Computed values

InGaZnO4 in a low-density amorphous state at 5.53 g/cm³, O atom (bonded to 1 In, 1 Ga and 1 Zn; 2.63 Å from the defect) at an O vacancy holding one H (charge +1; as H on metal; the missing O was bonded to 2 In, 1 Ga and 1 Zn; nearest metals Ga at 1.8 Å, In at 2.2 Å, In at 2.6 Å, Zn at 3.6 Å and Zn at 3.7 Å) by r2SCAN (remark: such values missed their lab check; a learned potential made the glass; includes a lasting rearrangement of the glass) => quadrupole coupling C_Q of ¹⁷O 4.81 MHz, field-gradient asymmetry η 0.31